First-principles data

Formula; Symmetry; Method; Theoretical band gap Eg [eV]
GaSnSe2; P3m1, No. 156; HSE06; 0.8
Li3MnAl3O7; R3m, No. 160; r2SCAN+U; 2.6
lithium manganese orthosilicate; Pc, No. 7; HSE06; 4.8
KBi2VO6; Cc, No. 9; r2SCAN+rVV10; 3.1